1. Mg4FeRh5 in P4/mmm: r2SCAN meta-GGA NN Fe–Rh separation 2.59 angstrom, NN Mg–Rh separation 2.66 angstrom
2. monoclinic thallium calcium manganese bromide TlCaMnBr5 in No. 15: r²SCAN+U+rVV10 DOS-weighted average of E − E_VBM over occupied Br 4p states -1.45 eV